Calculated properties

Compound  Space group  Case  Method  Remark  Result
Ti3C2As  P63/mmc  neutral Ti vacancy (6-fold site), 48-atom cell, from the pure elements  HSE  doubtful: it includes the strain energy of another functional's geometry  defect formation enthalpy ΔH_f 7.55 eV
Rh8CoNi  P2/m  -  GGA-PBEsol  -  net magnetic moment μ 0.28 μB/atom
Pb4SnS2Se3  R3m  P substituting for Se (site 3 of 3), 1 in 12  GGA-PBEsol  doubtful  ΔE_sub 1.34 eV
PuBr3  Cmcm  two-dimensional structure, 1 layer  optPBE-vdW  -  ΔH_f -1.88 eV per atom
Na2ZnSiSe4(100) surface  I-4  13.3 Å film  HISS  -  computed band gap 3.66 eV
ScOF  P41212  P substituting for O, 1 in 16  DD-r2SCANH  -  computed widest band gap in the vicinity of the Fermi level 3.619 eV; computed HOMO-LUMO energy gap ΔE_HL 3.619 eV; total spin moment m_s of the cell 1 μ_B; largest local spin magnetic moment μ_spin 0.497 μ_B
NiAs-type MgSe(10-10) surface  -  10.0 Å film  HISS+SOC  -  IP 6.94 eV
NiFe(101) surface  I41/amd  12.5 Å film  HSE12s  -  computed band gap 0.00 eV
Ca5Ag2Cd  Fmmm  In substituting for Ag, 1 in 8  optB88-vdW  doubtful: it includes the strain energy of another functional's geometry  ΔE_sub -0.05 eV
Sc2PTe2  R-3m  sheet, 1 layer  HSE06+D3(BJ)  -  computed band gap 0.00 eV
Li4SrAs2  R-3m  S substituting for As, 1 in 14  B3PW91  doubtful  total spin moment m_s of the cell 1 μ_B
Ca6RhPt  P-31c  neutral vacant Pt site, 32-atom cell  r²SCAN  -  N(E) within ~0.4 eV of E_F 0.582 states/eV per atom
Ni2AgSn4  C2/m  -  HISS  -  N(E) within ~0.4 eV of E_F 0.264 states/eV per atom
RbIn4I5  I4/m  (100) surface, 10.9 Å film  r²SCAN  -  E_vac − E_CBM 2.54 eV
Mg4CuAu2Ge  C2/m  -  GGA-PBEsol  -  ΔH_f -0.35 eV per atom
Y3ScAg2(110) surface  P4/mmm  5.0 Å film  mBEEF  -  work function Φ 3.05 eV
ScNiGa2(001) surface  Cmcm  9.6 Å film  HSE  -  work function Φ 4.20 eV
Sr2Rh(311) surface  Fm-3m  10.9 Å film  WC  doubtful: it includes the strain energy of another functional's geometry  surface energy γ 0.64 J/m2
ZrTi2NiSi4  Pm  vanadium substituting for Zr, 1 in 4  r2SCAN+rVV10  -  ΔE_sub 1.22 eV
Ba2Pd4SnSb3  P-4m2  -  r²SCAN  -  N(E) within ~0.4 eV of E_F 0.500 states/eV per atom
Sc2Rh6B  Fm-3m  neutral native B interstitial, 36-atom cell, from the pure elements  BLYP  doubtful: it includes the strain energy of another functional's geometry  defect formation enthalpy ΔH_f 1.04 eV
CrTaC2(110) surface  P4/mmm  6.5 Å film  GGA-PBEsol  -  computed band gap 0.00 eV
WTe2  P-6m2  two-dimensional structure, 3 layers  GAM  -  E_vac − E_CBM 3.40 eV
Pd2Ni3GeSi3  Amm2  neutral Si-on-Pd antisite, 36-atom cell, from the pure elements  HSE  doubtful: it includes the strain energy of another functional's geometry  defect formation enthalpy ΔH_f 2.39 eV
Ti2CoNi2Si4  P3m1  neutral vacant Ni site (next to 5 Si and 3 Ti), 36-atom cell, from the pure elements  SOGGA  -  defect formation enthalpy ΔH_f 2.19 eV
VFe4Au  F-43m  -  PBEsol+DMFT  -  maximum PM-phase persistent d-shell moment 1.216 μ_B; maximum instantaneous local moment of a d shell 2.098 μ_B
Cd4HgSeTe4(010) surface  Cm  9.1 Å film  HLE16  -  IP 6.75 eV
CaMg4Pd2  P42/mnm  -  LDA  doubtful: it includes the strain energy of another functional's geometry  ΔH_f -0.46 eV per atom
ordered Sn0.5Ge6.5C  Cm  neutral vacant C site (site 1 of 2), 48-atom cell  r²SCAN  -  N(E) within ~0.4 eV of E_F 0.152 states/eV per atom
KAlSiO4  I-4  neutral native Si interstitial, 28-atom cell, from the pure elements  HSE  doubtful: it includes the strain energy of another functional's geometry  defect formation enthalpy ΔH_f 4.71 eV
Zn4STe3  R3m  neutral Zn vacancy (site 4 of 4), 32-atom cell, from the pure elements  rev-vdW-DF2  doubtful: it includes the strain energy of another functional's geometry  defect formation enthalpy ΔH_f 1.87 eV
YScNi2Zn  Imm2  (100) surface, 10.3 Å film  LDA  -  work function Φ 3.84 eV